formula; space group; system; theory; remark; theoretical Eg [eV]
Cd2 O6 Sn1 Ti1; R3; -1% biaxial strain in the (0001) plane; HSE; -; 3.8
S5 Se1 Sn3; P3m1; at 1.5 GPa; DFT-LDA; -; 0.7
Ge2Bi2Te5; Cm; -2.4% biaxial strain in the (001) plane, other dimensions held; HSE06@PBE; doubtful: the k-points may have missed a band edge, or a crossing of bands; 0.5
Cu2 Ga1 In1 O4; C2/m; -; DFT-LDA; -; 0.4
Cd2 Mg1 S3; Imm2; -; PBE0@PBE; -; 3.4
Mg1 O4 Ti2; Fd-3m; at 2.5 GPa; r²SCAN; -; 0.0
scandium aluminate; C2/c; at 12 GPa; GGA-PBE; -; 4.0
ZrTa3Ge4; Pmm2; on the lattice of ZrTa3Si4; GGA-PBE; -; 0.0
Ir1 Nb1 O8 W2; Cmmm; -; DFT-LDA; -; 0.0
GaAl2As3; P3m1; +2.4% biaxial strain in the (0001) plane; HSE; -; 1.4
O3-NaScO₂; R-3m; +4.5% biaxial strain in the (0001) plane; GW (G0W0@PBE); -; 6.2
Al2 La1 Lu1 O6; P-3m1; -; HSE06@PBE; -; 5.0